Computed values

DFT-PBEsol run on KZrTe2 (11-20) surface (#160), 6.1 Å film finished: surface energy γ = 0.39 J/m^2
DFT-HSE06 run on HgS (P42/mnm), (100) surface, 14.3 Å film (remark: doubtful: it includes the strain energy of another functional's geometry) finished: surface energy γ = 0.12 J/m^2
DFT-HSE06 run on Ag7Zn2Ga2 (010) surface (#44), 17.6 Å film (remark: doubtful: it includes the strain energy of another functional's geometry) finished: surface energy γ = 0.82 J/m^2
DFT-r2SCAN run on ScAu5 (10-10) surface (#189), 17.3 Å film finished: surface energy γ = 1.03 J/m^2
DFT-PBEsol run on NiAs-type IrSb (11-20) surface, 6.0 Å film finished: surface energy γ = 1.37 J/m^2
vdW-DF-C09 run on YGa3Al2 (11-20) surface (#164), 9.0 Å film (remark: doubtful: it includes the strain energy of another functional's geometry) finished: surface energy γ = 1.24 J/m^2
DFT-PBEsol run on V2O3 (divanadium trioxide) (#12), (100) surface plane, 9.9 Å film (remark: doubtful: the cells may be in different spin or electronic states, so their differences needn't come from the stated change) finished: surface energy γ = 1.08 J/m^2
DFT-r2SCAN run on TiRh2Sn (100) surface (#139), 8.2 Å film finished: surface energy γ = 1.98 J/m^2
DFT-PBEsol run on Cs2TlMnCl6 (110) surface (#225), 11.2 Å film finished: surface energy γ = 0.17 J/m^2
DFT-PBEsol run on TiMnO4 (100) surface (#119), 7.4 Å film finished: surface energy γ = 0.74 J/m^2
r2SCAN+SOC run on PdTeI (001) surface (#131), 5.6 Å film (remark: doubtful: it includes the strain energy of another functional's geometry) finished: surface energy γ = 0.22 J/m^2
MACE-MPA-0 (machine-learned potential) run on ordered ZnS0.75Te0.25 (11-20) surface (#160), 5.9 Å film finished: surface energy γ = 0.31 J/m^2